Al7Cu in R-3m, no. 166, (11-20)-oriented surface, slab thickness = 7.1 Å | DFT (PBE) | DOS within ~0.2 eV of EF: 0.406 states/eV per atom